Simulation summary

- gas-phase formation of Ir(OOH)Cl2 and HCl from IrCl3 and H2O2 by protonolysis: ωB97X-D3(BJ) (remark: a ground state's spin is unsure) r_Ir–O (new bond in product 1) 1.92 Å, Mayer's bond order for the new iridium-oxygen bond in the first-listed product 1.16, q_Ir (Hirshfeld, product 1) 0.27 e